DFT results

Sn₂Ti₄N₃ (P3̄m1) by DFT (r2SCAN) → energy of formation -1.3 eV/atom
Mn₁₅O₁₆ (Pmm2) by r2SCAN+U → energy of formation -1.9 eV/atom
Al₈PaTh₃ (P6/mmm) by DFT (r2SCAN) → energy of formation -0.4 eV/atom
In2Ti2O7 (Fd-3m) by DFT (r2SCAN) → energy of formation -2.5 eV/atom